Calculated properties

Formula & Case & Method & Remark & Result \\
\hline
SiHCl3 adsorbed on an amorphous Al2O3 surface carrying 7.2 F per nm² & molecularly adsorbed at 0.90 per nm² & RPBE-D3//r2SCAN+rVV10 & not checked against measurements; one small patch, and a learned potential made the glass; the surface is metastable, as it has a lower form; at best metastable, as a reacted form is lower in r2SCAN+rVV10 & adsorption energy (negative if bound) -0.58 eV \\
Ir(Me-amd)(CO)2 adsorbed on Ir(111) precovered with 7.4 O per nm² & 1.61 nm² cell, Me-amd: N,N'-dimethylacetamidinate & optB88-vdW//rev-vdW-DF2 & the same calculation in rev-vdW-DF2 missed its lab check on clean surfaces & adsorption energy (negative if bound) -2.25 eV; change in adsorption energy from the clean surface (positive if weaker) 1.10 eV \\
Al(Me-amd)I2 adsorbed on Al/Cu-terminated θ-CuAl2(101) & Me-amd: N,N'-dimethylacetamidinate & optB88-vdW//rev-vdW-DF2 & the same calculation in rev-vdW-DF2 missed its lab check & adsorption energy (negative if bound) -1.82 eV; formation energy (against Al(s), CH4(g), NH3(g), HI(g) and H2(g)) -0.96 eV \\
N2O adsorbed on Rh(111) already carrying 9.9 CO adsorbates per square nanometre & lateral cell area: 1.01 nm² & optB88-vdW//rev-vdW-DF2 & the same calculation in rev-vdW-DF2 missed its lab check on clean surfaces & adsorption energy (negative if bound) -0.59 eV; change in adsorption energy from the clean surface (positive if weaker) -0.01 eV \\
SiH2I2 on Si-terminated C54 TiSi2(111) with 10.3 preadsorbed Cl atoms per nm² & lateral cell area: 1.36 nm² & rev-vdW-DF2 & this method missed its lab check on clean surfaces; the surface itself rearranges; the layer rearranges into a lower form than its reference; the layer has a lower arrangement that the search missed; may include a further rebuilding of the surface & adsorption energy (negative if bound) -0.52 eV \\
Al(CH3CH(CH2)CH3)3 adsorbed on Al/Ni-terminated NiAl(110) precovered with 1.8 CH3CH(CH2)CH3 per nm² & 1.64 nm² cell & r2SCAN+rVV10//rev-vdW-DF2 & the same calculation in rev-vdW-DF2 missed its lab check on clean surfaces; an adsorbed state may be short-lived & adsorption energy (negative if bound) -1.37 eV \\
I adatom on Co/Si-terminated CoSi(100) with 4.3 PF3 per nm² preadsorbed & lateral cell area: 1.17 nm² & optB88-vdW//rev-vdW-DF2 & the same calculation in rev-vdW-DF2 missed its lab check on clean surfaces & adsorption energy (negative if bound) -2.58 eV; change in adsorption energy from the clean surface (positive if weaker) 0.11 eV \\
adsorbed BH3 on Mo(321) with preadsorbed F at 10.8 atoms/nm² & lateral cell area: 1.11 nm² & RPBE//rev-vdW-DF2 & the same calculation in rev-vdW-DF2 missed its lab check on clean surfaces; the layer rearranges into a higher form than its reference, and a lower one may exist & adsorption energy (negative if bound) -0.99 eV; change in adsorption energy from the clean surface (positive if weaker) 1.30 eV \\
Si3H8 on Si-terminated tetragonal WSi2(112) with 9.6 CO nm⁻² preadsorbed & lateral cell area: 1.24 nm² & r2SCAN+rVV10//rev-vdW-DF2 & the same calculation in rev-vdW-DF2 missed its lab check on clean surfaces; the surface itself rearranges; the layer rearranges into a lower form than its reference; the layer has a lower arrangement that the search missed; the search may have missed a lower arrangement of the layer; may include a further rebuilding of the surface; the layer is metastable & adsorption energy (negative if bound) -0.41 eV; change in adsorption energy from the clean surface (positive if weaker) 0.12 eV \\
ZrCl4 on Si(111) whose top Si atoms each carry one F & molecularly adsorbed at 0.87 per nm² & ωB97M-V//r2SCAN+rVV10 & not checked against measurements; an idealized termination; at best metastable, as a reacted form is lower in r2SCAN+rVV10 & adsorption energy (negative if bound) -0.39 eV \\
hexafluoroacetylacetone (enol) adsorbed on Ge(100)-(2×1), with one OH and one H on each dimer, and every OH on the same side of the row & coverage 0.78 per nm², intact & HSE06-D3//r2SCAN+rVV10 & not checked against measurements; at best metastable, as a reacted form is lower in r2SCAN+rVV10 & adsorption energy (negative if bound) -0.61 eV \\
OH adsorbed on GaN(10-10), with one OH on each top Ga and one H on each top N & coverage 1.01 per nm², intact & HSE06-D3//r2SCAN+rVV10 & not checked against measurements; at best metastable, as a reacted form is lower in r2SCAN+rVV10 & adsorption energy (negative if bound) -0.47 eV \\
OH adsorbate on the clean (0001) surface of rhenium & molecularly adsorbed at 0.95 per nm² & rev-vdW-DF2 & the same calculation in r2SCAN+rVV10 missed its lab check & adsorption energy (negative if bound) -3.90 eV \\
Al(C2H5)3 on the Al-terminated (110) surface of Al3Ta precovered with 7.2 Cl/nm² & lateral cell area: 1.4 nm² & optB88-vdW//rev-vdW-DF2 & the same calculation in rev-vdW-DF2 missed its lab check on clean surfaces; the surface itself rearranges; the layer rearranges into a lower form than its reference; may include a further rebuilding of the surface & adsorption energy (negative if bound) -1.00 eV \\
I2 adsorbed on Al-terminated D023-ZrAl3(110) & - & r2SCAN+rVV10//rev-vdW-DF2 & the same calculation in rev-vdW-DF2 missed its lab check; some starts fell apart, so it may be short-lived & adsorption energy (negative if bound) -1.59 eV; formation energy (against HI(g) and H2(g)) -1.49 eV \\
ClF3 adsorbed on an amorphous HfO2 surface carrying 6.7 F per nm² & molecularly adsorbed at 0.84 per nm² & rev-vdW-DF2//r2SCAN+rVV10 & not checked against measurements; partly dissociated, with a bond stretched by over 18%; one small patch, and a learned potential made the glass; the surface is metastable, as it has a lower form; at best metastable, as a reacted form is lower in r2SCAN+rVV10 & adsorption energy (negative if bound) -1.03 eV \\
MoCl5 on clean Si0.5Ge0.5(100), p(2×2) reconstruction with asymmetric (buckled) dimers & molecularly adsorbed at 0.82 per nm² & RPBE-D3//r2SCAN+rVV10 & the same calculation in r2SCAN+rVV10 missed its lab check; the gap nearly closes, so it's sensitive to the cell and method; one random arrangement of the alloy; at best metastable, as a reacted form is lower in r2SCAN+rVV10 & adsorption energy (negative if bound) -2.23 eV \\
CH4 on β-Si3N4(0001) with 6.0 H atoms bonded to surface Si and 6.0 NH groups per nm² & molecularly adsorbed at 0.67 per nm² & HSE06-D3//r2SCAN+rVV10 & not checked against measurements & adsorption energy (negative if bound) -0.20 eV \\
CoCp2 adsorbed on chlorinated rutile TiO2(110), with 2.6 terminal Cl and 2.6 bridging Cl per nm² & molecularly adsorbed at 0.87 per nm² & rev-vdW-DF2//r2SCAN+rVV10 & not checked against measurements; a self-trapped state could be lower; the gap nearly closes, so it's sensitive to the cell and method; depends on the slab's thickness & adsorption energy (negative if bound) -2.16 eV \\
I* on Ru(0001) with 5.9 pre-adsorbed CH3* per nm² & lateral cell area: 1.02 nm² & rev-vdW-DF2 & this method missed its lab check on clean surfaces & adsorption energy (negative if bound) -3.42 eV; change in adsorption energy from the clean surface (positive if weaker) 0.28 eV \\
SiH2Cl2 adsorbed on bare GaSb(110) & coverage 0.63 per nm², intact & HSE06-D3//r2SCAN+rVV10 & the same calculation in r2SCAN+rVV10 missed its lab check; at best metastable, as a reacted form is lower in r2SCAN+rVV10 & adsorption energy (negative if bound) -0.66 eV \\
atomic I adsorbed on Al-terminated RuAl(100) precovered with 5.6 I per nm² & 1.07 nm² cell & optB88-vdW//rev-vdW-DF2 & the same calculation in rev-vdW-DF2 missed its lab check on clean surfaces & adsorption energy (negative if bound) -2.46 eV; change in adsorption energy from the clean surface (positive if weaker) 0.69 eV \\
BCl3 on the clean (001) surface of tetragonal β-Mo2N-type W2N & molecularly adsorbed at 0.68 per nm² & rev-vdW-DF2 & the same calculation in r2SCAN+rVV10 missed its lab check; the surface is metastable, as it has a lower form & adsorption energy (negative if bound) -2.57 eV \\
SiBrI3/Mo5Si3(110) (Si-terminated) & - & r2SCAN+rVV10//rev-vdW-DF2 & the same calculation in rev-vdW-DF2 missed its lab check & adsorption energy (negative if bound) -2.53 eV; formation energy (against HBr(g), SiH4(g), HI(g) and H2(g)) -5.37 eV \\